Simulation summary

Formula  System  Theory  Remark  Result
amorphous phase of Zn2SiO4  reaction Si-O + NH3 → Si-NH2 + H-O of one molecule with one Si-O bond, in the product, for one typical 1.61 Å Si–O bond, with the attacked Si bonded to 4 O and the leaving O to 1 Si and 2 Zn at 108° and 143° to the bond  r2SCAN+rVV10  a learned potential made the glass; other bonds change too; the attacked bond doesn't fully break  Bader charge of the attacked Si 3.19 e; Bader charge of the leaving O -1.37 e; Bader charge of the molecule's N -1.50 e; Bader charge of the transferred H 0.63 e
a-InGaZnO (In:Ga:Zn = 3:1:1)  O atom (bonded to 3 In; 3.35 Å from the defect) at interstitial H (charge +1; as a hydroxyl; nearest metals In at 2.5 Å, Ga at 2.6 Å, Zn at 2.6 Å, In at 2.6 Å and In at 2.7 Å)  HSE06 on r2SCAN geometries  such values missed their lab check; a learned potential made the glass  quadrupole coupling C_Q of ¹⁷O 4.67 MHz